Computed values

We ran HSE06 on the Sr7GeN6(100) surface in No. 60 (Sr termination above Sr and N, from the bulk band edges) and found that its ionisation energy is 2.22 eV.